First-principles data

- Mg diffusion along the coincidence interface of Cu(111) with Ti(0001), matched at 4:3 surface cells, rotated by 30°, Ti strained by -0.6% and -0.6%: r2SCAN (remark: this method missed its lab check; an idealized interface; may depend on the cell's width) migration barrier of the Mg interstitial or interstitialcy (along [-101]) 1.26 eV, migration barrier of the Mg interstitial or interstitialcy (along [1-21]) 1.26 eV